Calculated properties

1. rhombohedral HfTeH2 in #160, (11-20) surface plane, 7.1 Å thick: r²SCAN theoretical E_g (direct) 1.333 eV
2. monoclinic La4SbAs2Te in #10, Br at the Te position, 1 of 4 replaced: optB88-vdW DOS within ~0.4 eV of E_F 0.326 states/eV per atom
3. orthorhombic RhPdAu7 in #44: MS-PBEl theoretical band gap 0.00 eV
4. trigonal NaLiZnO2 in #156, Cu at the Zn position, 1 of 9 replaced: PBEsol+SOC total magnetization of the cell 0.973 μB, largest local spin magnetic moment μ_spin 0.510 μB, magnitude of the largest atomic orbital magnetic moment 0.028 μB
5. monoclinic Sr2MnZnO2S2 in #8, Hg at the Zn position, 1 of 4 replaced: r2SCAN+rVV10 theoretical maximum gap around the Fermi energy 1.534 eV, theoretical ε(lowest unoccupied) − ε(highest occupied) 1.534 eV
6. NaLiPdZnO4 in P2/m: MACE-MPA-0 (machine-learned potential) VRH shear modulus G 38.18 GPa, VRH Young's modulus 99.80 GPa, maximum zone-centre phonon frequency ω_max of the modelled cell 476.5 1/cm, ν_H 0.307, polycrystalline longitudinal sound velocity 5.183 km/s, shear sound speed (polycrystalline) 2.736 km/s
7. rhombohedral Y2TeSe in #160: r²SCAN (remark: doubtful: the average over energy may be far from the value at the Fermi level itself, and can even change the other way) DOS within ~0.4 eV of E_F 0.342 states/eV per atom
8. CdI2-type cobaltous bromide: r²SCAN magnetic moment per atom 1.00 Bohr magnetons per atom
9. monoclinic In3Al2P5 in #12, (010) surface plane, 5.6 Å thick: PET-MAD-S 1.6 (machine-learned potential) γ_surf 0.61 J/m2
10. monoclinic WMo3Se7Te in #6, neutral W-on-Mo antisite (next to 6 Se), 24-atom supercell: GW (G0W0 from r2SCAN) theoretical maximum gap around the Fermi energy 1.283 eV, theoretical ε(lowest unoccupied) − ε(highest occupied) 1.283 eV
11. monoclinic W2GeSi3 in #11, As at the Ge position, 1 of 4 replaced: r2SCAN+D3(BJ)-ATM DOS within ~0.4 eV of E_F 0.166 states/eV per atom
12. CoMoP2 in P63/mmc, neutral Mo-on-P antisite, 32-atom cell: HSE DOS within ~0.4 eV of E_F 0.267 states/eV per atom